Simulation summary

According to r2SCAN, orthorhombic Ag<sub>2</sub>AuIn (space group F222) (remark: doubtful: it includes the strain energy of another functional's geometry) has a ΔE<sub>mix</sub> vs. I4/mmm Au<sub>3</sub>In and I4/mmm Ag<sub>3</sub>In of -39.67 meV per atom.